First-principles data

- B20 GaPt: r2SCAN meta-GGA plasma frequency 3.32 eV, rms Fermi velocity 5.52 ×10⁵ m/s, resistivity times mean free path 25.8 ×10⁻¹⁶ Ω m²
- triclinic iron orthovanadate [P-1, no. 2]: HSE06 hybrid DFT calculated least direct gap 3.60 eV; vs experimental value: optical gap 2.1 eV
- CoRh2Sc6 [Fmmm, no. 69]: r2SCAN meta-GGA net magnetic moment 0.35 μB/atom
- Ca2PuO4 [Pbam]: HSE06 hybrid DFT calculated least direct gap 3.56 eV
- Tb2Fe3Si5 [P4/mnc]: r2SCAN meta-GGA electrons per atom (filled shells, Tb 5d) 2.5, band centre from the Fermi level (filled shells, Tb 5d) -3.11 eV, electrons per atom (filled shells, Fe 3d) 7.1, band centre from the Fermi level (filled shells, Fe 3d) -1.90 eV, electrons per atom (filled shells, Si 3p) 2.8, band centre from the Fermi level (filled shells, Si 3p) -3.97 eV
- CuInGa [P42/mmc]: r2SCAN meta-GGA unscreened plasma energy of free electrons 8.50 eV, least unscreened plasma energy over polarisations 8.36 eV, lowest plasmon 12.96 eV, plasmonic quality −ε1/ε2 at 633 nm 0.61, sunlight absorbed by an opaque piece 21 %, daylight through a 10 nm film 14 %
- NaPa3Rb4Se8 [R-3m, no. 166]: r2SCAN+rVV10 shifted to the HSE06 gap refractive index at 589 nm (across c) 2.43, refractive index at 589 nm (along c) 2.37
- Ca2LaSc [P4mm, no. 99]: r2SCAN meta-GGA interband ε2 (0.5 eV) 87, interband ε2 (0.75 eV) 52, interband ε2 (1 eV) 43, interband ε2 (1.25 eV) 35, interband ε2 (1.5 eV) 20, interband ε2 (2 eV) 12
- Se2SnTi [R-3m, no. 166]: HSE06 hybrid DFT calculated band gap 0.00 eV
- Fe4Hf2Si4Zr [Immm, no. 71]: r2SCAN meta-GGA resistivity times mean free path along worst axis 33.6 ×10⁻¹⁶ Ω m²
- Fe3GaNi6 [P21/m, no. 11]: r2SCAN meta-GGA net magnetic moment 1.22 μB/atom
- Li2UNpN4 [I-4m2]: r2SCAN shifted to the HSE06 gap calculated onset above band gap 0.07 eV, onset of direct absorption at 10 per μm 2.20 eV, direct absorption at 589 nm 1.6 per μm, efficiency of an ideal solar cell 0.5 μm thick by direct absorption 20.1 %
- Fr2Np3O14Te2 [P-1, no. 2]: r2SCAN meta-GGA nearest neighbours (Np–O) 1.78 Å, nearest neighbours (Te–O) 1.86 Å, nearest neighbours (Fr–O) 3.08 Å
- DyIS [Pmmn, no. 59]: r2SCAN+rVV10 volume 33.8 Å³/atom
- Ni3Fe2Sb(PO4)6 [R3]: r2SCAN+U log moment slope with log volume 0.30, hydrostatic bulk modulus 136 GPa
- Cl4I2NpTl2 [C2/m, no. 12]: r2SCAN+rVV10 volume 33.5 Å³/atom
- NpO4Sc [Cmmm, no. 65]: r2SCAN+U sizes of spin moments (with spin-orbit coupling, Np) 1.68 μB
- AuGaPd2 [P4/mmm, no. 123]: r2SCAN meta-GGA (remark: metallic, and in good metals electrons carry most of the heat) bulk over shear modulus 2.78, longitudinal sound speed 4.37 km/s, transverse sound speed 2.15 km/s, mean sound speed 2.42 km/s, Debye temperature 290 K, minimum lattice thermal conductivity 0.78 W/(m K)
- FeGe2MgO6 [C2/c, no. 15]: r2SCAN+U mean Bader charge (Mg) 1.77 e, mean Bader charge (Fe) 1.51 e, mean Bader charge (Ge) 2.45 e, mean Bader charge (O) -1.36 e
- NbPt6Sc [P4/mmm, no. 123]: r2SCAN meta-GGA mean interband ε2 from 800 to 2500 nm 29
- Mg2PaOsO8 [Cmmm]: r2SCAN meta-GGA distance to the next valence band of its spin 0.59 eV
- ordered Rb0.2K0.8Br [Immm, no. 71]: r2SCAN with spin–orbit coupling valence spin splitting 0.00 meV, valence spin splitting coefficient α 0.00 eV Å, conduction spin splitting 0.00 meV, conduction spin splitting coefficient α 0.00 eV Å
- Ga2Ge4Sr3 [C2/m, no. 12]: r2SCAN meta-GGA interband ε2 (3 eV) 17, interband ε2 (5 eV) 7.7
- Sr3CaSb2 [Ibam]: r2SCAN+rVV10 magnetisation 0.11 T, spin polarisation at Fermi level 87 %
- YRuGa2 [P21/m]: r2SCAN meta-GGA permittivity at 633 nm (ε1) 1.5, permittivity at 633 nm (ε2) 19
- Rh4Sb4Sr3 [Immm, no. 71]: r2SCAN meta-GGA volume 24.4 Å³/atom
- BaS4SiSr [P21/m, no. 11]: r2SCAN+rVV10 bulk modulus 39 GPa
- C15H20O4S [P-1]: r2SCAN+rVV10 electron mass (at 2° from a) 5.5 m_e, electron mass (at 14° from [01−1]) 20 m_e, electron mass (at 11° from [011]) 44 m_e
- TlAuUS3 [Cmcm]: r2SCAN+rVV10 field gradient Vzz (Tl) 11.6 ×10²¹ V/m², field gradient's asymmetry (Tl) 0.63
- GaMgPd4Sc2 [P4/mmm, no. 123]: r2SCAN meta-GGA mean Bader basin volume (Sc) 10.2 Å³, mean Bader basin volume (Mg) 5.7 Å³, mean Bader basin volume (Pd) 22.5 Å³, mean Bader basin volume (Ga) 14.7 Å³
- BiSe6Ti2 [C2/m, no. 12]: r2SCAN+rVV10 states at Fermi level with spin-orbit coupling 0.32 per eV per atom
- Ga3O3(AsO4) [R3m]: HSE06 hybrid DFT calculated band gap 4.64 eV